* S segregated to the Σ11 (113)[11̄0] symmetric tilt GB in face-centred cubic Rh, interstitial occupancy, solute areal density of 2.78×10¹⁴ cm⁻²: DFT-r2SCAN minimum S-Rh distance 2.17 Å, Q_Bader of solute S -0.29 e, change in grain boundary normal expansion with respect to the clean boundary 0.28 Å